Computed values

formula, space group, system, method, result
Ca₂PtIrO₆, C2/m, 193Ir Mössbauer effect, r²SCAN, isomer shift against Ir metal (Ir) -0.71 mm/s
Ti3Zn5, Cmmm, -, r²SCAN, elastic constant (C11) 138 GPa; elastic constant (C12) 103 GPa; elastic constant (C13) 80.9 GPa; elastic constant (C22) 144 GPa; elastic constant (C23) 88.9 GPa; elastic constant (C33) 153 GPa